{"compound": "orthorhombic SrCu2O3", "space_group": "#65", "method": "r2SCAN+rVV10", "theoretical smallest valence-to-conduction band separation at the same k-point [eV]": 1.35}
{"compound": "LaIrI", "space_group": "P4/nmm", "method": "r2SCAN", "volume [A^3/atom]": 30.8}
{"compound": "Cs2NaYCl6", "space_group": "Fm-3m", "method": "PBE", "B0 [GPa]": 18}
{"compound": "Bi2U2Ta2O13", "space_group": "P1", "method": "r2SCAN", "theoretical band gap Eg [eV]": 0.73}
{"compound": "monoclinic FeScAs2O8", "space_group": "#10", "method": "r2SCAN+U", "lowest energy among non-FM spin configurations, referenced to FM [meV per magnetic atom]": -9}
{"compound": "Cs2Pb2S3", "space_group": "Cm", "method": "HSE06", "theoretical band gap Eg [eV]": 2.73}
{"compound": "orthorhombic RbFeF3", "space_group": "#65", "system": "element: Fe", "method": "r2SCAN+U (U by linear response)", "energy gap at the r²SCAN+U level with its own on-site U and no intersite V [eV]": 5.09}
{"compound": "rhombohedral Mn3WO6", "space_group": "#146", "method": "PBE", "density [g/cm3]": 6.43, "ΔE vs. competing phases [meV atom⁻¹]": 59, "E_coh [eV per atom]": 5.57}
{"compound": "HgTi2OTe2", "space_group": "P4/mmm", "method": "r2SCAN", "volume [A^3/atom]": 24.9}
{"compound": "rhombohedral LiNi2Be8B", "space_group": "#160", "method": "r2SCAN", "rigidity modulus [GPa]": 153, "E-modulus [GPa]": 338}
{"compound": "cubic Sr2MnMoO6", "space_group": "#225", "method": "PBEsol", "magnetic moment [μ_B/atom]": 0.12}
{"compound": "rhombohedral CoNi", "space_group": "#166", "system": "double counting: fixed, kelvin: 600", "method": "PBEsol+DMFT at 600 K with a fixed double counting, paramagnetic", "paramagnetic DMFT band gap [eV]": 0.0, "DMFT mass enhancement": 2.1, "linear specific-heat coefficient γ (DMFT, per f.u.) [mJ/(mol K²)]": 31.7, "maximum single-axis long-lived local moment of the paramagnetic phase from DMFT [μB]": 0.9, "maximum instantaneous local moment along a single axis (DMFT) [μB]": 1.65}
{"compound": "orthorhombic CeAsTe", "space_group": "#62", "method": "PBE", "volume [A^3/atom]": 27.5}
{"compound": "L12 LaPb3", "space_group": "Pm-3m", "method": "PBE", "density [g/cm3]": 10.24, "ΔE vs. competing phases [meV atom⁻¹]": -18, "E_coh [eV per atom]": 3.71, "DOS(EF) [per eV per atom]": 0.79}
{"compound": "orthorhombic BiCdO2Br", "space_group": "#63", "method": "r2SCAN+D4", "magnetic moment [μ_B/atom]": 0.00}
{"compound": "orthorhombic CoMnO2", "space_group": "#31", "method": "r2SCAN+U", "volume [A^3/atom]": 13.2}